Q: What does HSE give for the (112̄0) surface plane of Y₂NiAs₂ in P6₃/mmc (film thickness 6.1 Å)?
A: The calculated band gap is 0.52 eV.

Task: estimate the HSE result for KNi₂Te₂ in Fmmm (remark: doubtful: it relaxed to a cell whose proportions differ from the given one's by over 8%).
Answer: calculated band gap 0.00 eV

Task: estimate the HSE result for the (001) surface plane of MgIrGe in P4/nmm (film thickness 12.3 Å).
Answer: calculated band gap 0.00 eV

Q: What does r²SCAN give for the (001) surface plane of Ti₅MnIr₆ in P2/m (film thickness 13.2 Å) (remark: not the ground state)?
A: The calculated band gap is 0.00 eV.

In experiments on YFeO3 (Pnma), the band gap is 2.58 eV (indirect, n-type).
Task: estimate the HSE result for perovskite YFeO₃ (remark: doubtful: the run may have ended in a false, metastable or unconverged electronic or spin state).
Answer: calculated band gap 0.69 eV

Experiment gives SiO2 (amorphous, fused silica) a band gap of 9.0 eV (298 K).
Task: estimate the GW (G0W0 from HSE06) result for high tridymite (SiO₂).
Answer: calculated band gap 8.93 eV

Q: What does HSE give for the (101̄0) surface plane of Pd₆Sn₂Si in P6̄2m (film thickness 6.0 Å)?
A: The calculated band gap is 0.00 eV.

Q: What does HSE give for the (100) surface of BaCa3Pd in I4mm (8.6 Å film)?
A: The calculated band gap is 0.00 eV.

Q: What does HSE give for a (110) slab of CoPt₂Cu (~8 Å thick, outermost Co replaced by Rh)?
A: The calculated band gap is 0.00 eV.

Task: estimate the r2SCAN+SOC result for the (010) surface plane of CaPtSi in Pnma (film thickness 4.3 Å).
Answer: calculated band gap 0.00 eV

Q: What does HISS give for the (100) surface of ScTi2PtN in I4/mcm (8.5 Å film)?
A: The calculated band gap is 0.00 eV.

Q: What does DFT-LDA give for Mg2Zr2Cd in I4/mmm?
A: The calculated band gap is 0.00 eV.

Task: estimate the r²SCAN result for the (100) surface of O'3-NaNiO2 in C2/m (5.0 Å film).
Answer: calculated band gap 0.32 eV

Q: What does HSE give for a (010) slab of SrLa₅Ag₆ (thickness ≈ 8 Å, indexed as {110} in the underlying cubic cell, Au substituted for the outermost Ag)?
A: The calculated band gap is 0.00 eV.

Task: estimate the HSEsol result for the (110) surface plane of Ge₅Si in C2/m (7.6-Å-thick slab passivated with hydrogen).
Answer: calculated band gap 2.35 eV

Q: What does HSE give for the (110) surface plane of Hf₅Co₄Zn in P4/mmm (film thickness 6.7 Å)?
A: The calculated band gap is 0.00 eV.

Task: estimate the BLYP result for Pd₂SnPbF₁₂ in R3̄m.
Answer: calculated band gap 1.38 eV

Task: estimate the vdW-DF3-opt2 result for Au₂AgZn in R3̄m.
Answer: calculated band gap 0.00 eV

Q: What does HISS give for the (001) surface plane of CaZnO₂ in Pnma (film thickness 5.3 Å)?
A: The calculated band gap is 4.78 eV.

Task: estimate the HSE result for the (110) surface plane of Sc₂FePt in P4/mmm (film thickness 6.7 Å).
Answer: calculated band gap 0.00 eV

Task: estimate the optB88-vdW result for the (001) surface plane of RuRh₅Al₆ in Immm (film thickness 6.3 Å).
Answer: calculated band gap 0.00 eV

Q: What does r²SCAN give for the (112̄0) surface plane of NiAgAl₃ in R3m (film thickness 5.7 Å)?
A: The calculated band gap is 0.00 eV.

Q: What does HSE give for the (100) surface of KCd2F5 in Immm (3.5 Å film)?
A: The calculated band gap is 5.54 eV.

Task: estimate the GGA-PBEsol result for the (010) surface of VRh2 in Pnma (8.1 Å film).
Answer: calculated band gap 0.00 eV

Task: estimate the HSEsol result for the (010) surface plane of NaPSe₃ in C2/m (film thickness 7.7 Å).
Answer: calculated band gap 2.03 eV

Experimentally, AgAlSe2 (chalcopyrite, I-42d) has a band gap of 2.55 eV.
Q: What does HSE give for AgAlSe₂ in R3̄m?
A: The calculated band gap is 1.83 eV.

Task: estimate the HISS result for the (100) surface plane of ScIn₃GaN₅ in Imm2 (film thickness 5.2 Å) (remark: doubtful: the cells may differ in a second way, such as a distortion that only some of them made, so their differences needn't come from the stated change).
Answer: calculated band gap 0.96 eV

Q: What does GGA-PBEsol give for the (001) surface plane of Zr₃Ga₃Al in C2/m (film thickness 12.6 Å)?
A: The calculated band gap is 0.00 eV.

Task: estimate the HSE result for Na3CrO4 in I-42m.
Answer: calculated band gap 2.27 eV

Q: What does SG4 give for the (10-10) surface of Y3PtGa3Sn2 in P-62m (12.5 Å film)?
A: The calculated band gap is 0.00 eV.

Task: estimate the HISS result for AlB₂N₂P in I4̄m2.
Answer: calculated band gap 2.62 eV

Q: What does HSE give for a (100) slab of MgPt₂In (approximately 8 Å in thickness, {110}-oriented in the parent tetragonal frame, tin in place of the outermost indium)?
A: The calculated band gap is 0.00 eV.